scalar-relativistic r2SCAN gives the isolated neutral H–Al diatomic system (Al → H (at rest), vs. E_lab, classical scattering on the repulsive part of V(r), lowest state found) (remark: not checked against measurements) a nuclear stopping cross section at 2777 eV of 124 eV Å², a nuclear stopping cross section at 8330 eV of 130 eV Å² and a nuclear stopping cross section at 27767 eV of 122 eV Å².
r2SCAN+rVV10 predicts that a single ruthenium adatom on a bare TiC(100) surface (remark: this method missed its lab check on barriers) has an adatom migration barrier for hopping in the most favourable direction of 0.452 eV.
r2SCAN+rVV10 gives the reaction P-O + H2 → P-H + H-O of one molecule with one P-O bond in amorphous phosphosilicate with a 1:8 phosphorus-to-silicon atom ratio (represented by Si32P4O74) (attack on P with 4 O ligands, at one bond of length 1.58 Å selected for a low TS, leaving O attached to 1 P and 1 Si at 143° relative to the bond) (remark: barely checked against measurements; the glass is a bond-switching model; probably about 0.2 eV too low, to judge by coupled cluster on molecules; the highest of 2 saddles; the H passes by way of another atom; a higher saddle may lie on the way) a relative TS energy ΔE_TS (w.r.t. the gas-phase reactant and guest-free glass) of 2.05 eV and a ΔE‡ relative to the molecule's lowest minimum beside the bond of 2.07 eV.
RPBE gives the Cu monomer on Ru(0001) with a quarter of the first-layer atoms replaced by Mg (remark: the same calculation in r2SCAN+rVV10 missed its lab check on metal adatoms; the added element's arrangement is assumed) an adatom adsorption energy E_ads (gas-phase atom as zero, negative if bound) of -2.953 eV.